Calculated properties

Q: What does r2SCAN give for L12 PdCu3?
A: The mean density of states in a window of roughly ±0.2 eV centred on EF is 0.344 states/eV per atom.

Task: estimate the vdW-DF2 result for famatinite (Cu3SbS4) (shear strain of +0.75% between the [110] and [001] directions).
Answer: mean density of states in a window of roughly ±0.2 eV centred on EF 0.521 states/eV per atom, strain energy Es 0.079 meV/atom and σ_shear 0.158 GPa

Q: What does SCAN give for Heusler ScNi2In?
A: The mean density of states in a window of roughly ±0.2 eV centred on EF is 0.582 states/eV per atom and the Fermi velocity averaged over the Fermi surface is 5.132 10⁵ m/s.

Q: What does PBE give for cubic Nb3Sn?
A: The mean density of states in a window of roughly ±0.2 eV centred on EF is 1.448 states/eV per atom.

Q: What does r²SCAN+SOC give for TiNbC in R3m?
A: The mean density of states in a window of roughly ±0.2 eV centred on EF is 0.702 states/eV per atom and the Fermi velocity averaged over the Fermi surface is 3.473 10⁵ m/s.

Q: What does PW91 give for Pt (-2.4% axial strain in the [110] direction)?
A: The mean density of states in a window of roughly ±0.2 eV centred on EF is 1.863 states/eV per atom, the Fermi velocity averaged over the Fermi surface is 4.051 10⁵ m/s, the strain energy Es is 5.155 meV/atom and the uniaxial stress (tension positive) is -5.305 GPa.

Q: What does LDA give for Mo2CSi in P-6m2, #187?
A: The mean density of states in a window of roughly ±0.2 eV centred on EF is 0.381 states/eV per atom and the Fermi velocity averaged over the Fermi surface is 4.284 10⁵ m/s.

Task: estimate the PBEsol result for AgNi2Sn in Fm-3m.
Answer: mean density of states in a window of roughly ±0.2 eV centred on EF 0.556 states/eV per atom, Fermi velocity averaged over the Fermi surface 6.247 10⁵ m/s, G_VRH 34.59 GPa, Young's modulus (Voigt–Reuss–Hill average) 96.83 GPa, C11 170.9 GPa and C12 156.3 GPa

Q: What does PBEsol give for Ti2AlC MAX phase?
A: The mean density of states in a window of roughly ±0.2 eV centred on EF is 0.341 states/eV per atom.

Task: estimate the LDA result for CuAu-type NaBi (remark: doubtful: the k-mesh, or the interpolation on it, may be too coarse).
Answer: mean density of states in a window of roughly ±0.2 eV centred on EF 0.372 states/eV per atom

Task: estimate the r2SCAN result for Mo3Ag in Pm-3m, #221.
Answer: mean density of states in a window of roughly ±0.2 eV centred on EF 0.549 states/eV per atom, Fermi velocity averaged over the Fermi surface 6.883 10⁵ m/s, G_VRH 93.59 GPa, Young's modulus (Voigt–Reuss–Hill average) 248.0 GPa, C11 290.3 GPa and C12 208.4 GPa

Task: estimate the PBEsol result for IrCu in P4/mmm, #123.
Answer: mean density of states in a window of roughly ±0.2 eV centred on EF 1.495 states/eV per atom, Fermi velocity averaged over the Fermi surface 3.457 10⁵ m/s, G_VRH 81.54 GPa, Young's modulus (Voigt–Reuss–Hill average) 221.4 GPa, C11 404.8 GPa and C12 206.3 GPa